- ordered In$_{0.4}$Al$_{0.6}$P [Cm], Vac$_\text{P}^{0}$ center (site 3 of 5), 30-atom simulation cell: N12 theoretical largest spacing between adjacent energy levels near the Fermi level 0.919 eV, theoretical HOMO-LUMO gap 0.000 eV
- SrScAgSSe$_2$ [Cmcm]: r²SCAN+D3(BJ) theoretical largest spacing between adjacent energy levels near the Fermi level 1.299 eV, theoretical HOMO-LUMO gap 1.299 eV